First-principles data

At the HSE06 level, the (10-10) surface of Cs3AuO (space group P63/mmc) (6.7 Å film) shows a calculated lowest direct band-gap energy E_dir of 2.368 eV. According to r2SCAN+rVV10, Co8Fe3Ir3 (space group Cmmm) (remark: doubtful: it includes the strain energy of another functional's geometry) has a ΔHf of -0.03 eV per atom. At the BLYP level, the (11-20) surface of BaSrCl4 (space group R-3m) (10.0 Å film) shows a valence band maximum below the vacuum level of 6.03 eV. At the PET-OMAD-S (machine-learned potential) level, Ba2ZnPAs (space group P21/m) shows an isotropic shear modulus μ (Hill approximation) of 13.86 GPa, a modulus of elasticity (Hill average) of 36.05 GPa, a frequency of the highest optical mode at Γ in the computed cell of 345.6 cm-1, a Hill-averaged Poisson ratio of 0.301, a polycrystalline longitudinal elastic wave velocity vl of 3.161 km/s and a vt (polycrystal) of 1.687 km/s.